Calculated properties

[r2SCAN+rVV10] monoclinic Ge2H12B2N2 (space group P21/c), external pressure of 3 GPa: electron effective mass = 0.57 m0
[r2SCAN] Ba4CuO5 (space group I4/m) (remark: doubtful): electron effective mass = 2.17 m0
[HSE06+D3(BJ)] C4H10Se (space group P21), at 4 GPa: electron effective mass = 0.86 m0
[SOGGA11] tetragonal calcium titanium trioxide (remark: doubtful): electron effective mass = 0.84 m0
[TASK] trigonal Mg2BaP2O8 (space group P-3), biaxial ε∥ = -2%, (0001) plane: electron effective mass = 0.55 m0
[WC] LiSr2AuO4 (space group P4/mmm), -1% biaxial strain in the (001) plane: electron effective mass = 1.06 m0
[PBEsol] monoclinic Y2O3 (space group C2/m): electron effective mass = 1.06 m0
[r2SCAN] LiAlSiGeO6 (space group P2), +0.5% biaxial strain in the (010) plane: electron effective mass = 0.52 m0
[GLLB-SC] tetragonal HgZn2S2Te (space group I-4m2): electron effective mass = 0.10 m0
[PBEsol] monoclinic CdPb3SeTe3 (space group Cm): electron effective mass = 0.16 m0
[HSE06+D3] C14H8S2 (space group P21/c), at 2 GPa: electron effective mass = 1.62 m0
[HSEsol] trigonal Al6Te2Se3S (space group P3m1): electron effective mass = 0.44 m0
[rev-vdW-DF2] Mo3WS12 (space group Cm): electron effective mass = 1.16 m0
[TASK] Pb3CdS2Se2 (space group R3m), -0.75% biaxial strain in the (11-20) plane (remark: doubtful): electron effective mass = 0.27 m0
[mBEEF] 1T-Sc2CCl2: electron effective mass = 0.62 m0
[HSE06] monoclinic Al2HfF8 (space group C2/m), under biaxial strain of +2% in the (010) plane, other dimensions fixed (remark: doubtful): electron effective mass = 5.09 m0
[HLE17] rhombohedral P2Te2S (space group R-3m) (remark: doubtful): electron effective mass = 0.12 m0
[HSE06] NaLiTlPO4 (space group I-4): electron effective mass = 0.68 m0
[rVV10] monoclinic C14H18Ag2Cl4N2 (space group C2/m), under biaxial strain of +3% in the (001) plane, other dimensions fixed (remark: doubtful): electron effective mass = 1.14 m0
[PBEsol] tetragonal Zn4Li10O9 (space group P42/nmc), biaxial ε∥ = +0.5%, (001) plane: electron effective mass = 0.50 m0
[LDA] tetragonal AuNaRb2H6 (space group I4/mmm): electron effective mass = 0.89 m0
[PBEsol] monoclinic GaSc3In2N6 (space group Pm): electron effective mass = 0.26 m0
[r2SCAN-L] orthorhombic Ti2Ba3O7 (space group Imm2): electron effective mass = 0.96 m0
[r2SCAN] tetragonal MnTl2F4 (space group I4/mmm): electron effective mass = 0.46 m0